[detailed balance with unit sticking on rev-vdW-DF2] HCHO adsorbed on the Al/Cu-terminated (001) surface of η2-CuAl, indexed with b < c < a (remark: this method missed its lab check on binding energies): log10 of the rate constant for desorption in s⁻¹ at 200 °C = -5.4, log10 of the rate constant for desorption in s⁻¹ at 300 °C = -1.6, log10 of the rate constant for desorption in s⁻¹ at 400 °C = 1.1
[detailed balance with unit sticking on rev-vdW-DF2] surface-bound Ni(PF3)4 on aluminum-terminated Ni2Al3(10-11) (remark: this method missed its lab check on binding energies): log10 of the rate constant for desorption in s⁻¹ at 200 °C = 12.2, log10 of the rate constant for desorption in s⁻¹ at 300 °C = 12.9, log10 of the rate constant for desorption in s⁻¹ at 400 °C = 13.4
[detailed balance with unit sticking on rev-vdW-DF2] CO2 on the Al/Cu-terminated (101) facet of the θ phase of CuAl2 (remark: this method missed its lab check on binding energies): log10 of the rate constant for desorption in s⁻¹ at 200 °C = 8.8, log10 of the rate constant for desorption in s⁻¹ at 300 °C = 10.1, log10 of the rate constant for desorption in s⁻¹ at 400 °C = 11.0
[detailed balance with unit sticking on rev-vdW-DF2] Rh(acac)(cod) adsorbed on Rh(211), acac: acetylacetonate, cod: 1,5-cyclooctadiene (remark: this method missed its lab check on binding energies): log10 of the rate constant for desorption in s⁻¹ at 200 °C = -18.9, log10 of the rate constant for desorption in s⁻¹ at 300 °C = -12.2, log10 of the rate constant for desorption in s⁻¹ at 400 °C = -7.6
[detailed balance with unit sticking on rev-vdW-DF2] MoOI adsorbed on Si-terminated Mo5Si3(110) (remark: this method missed its lab check on binding energies): log10 of the rate constant for desorption in s⁻¹ at 200 °C = -38.6, log10 of the rate constant for desorption in s⁻¹ at 300 °C = -28.6, log10 of the rate constant for desorption in s⁻¹ at 400 °C = -21.5